Simulation summary

crystal & space group & functional & remark & configurational energy (Pn3̄m ordering taken as zero) [meV atom⁻¹] \\
\hline
Au₂ZnGa₃ & P4̄m2 & PBEsol+D3(BJ) & doubtful: it includes the strain energy of another functional's geometry & 0.879 \\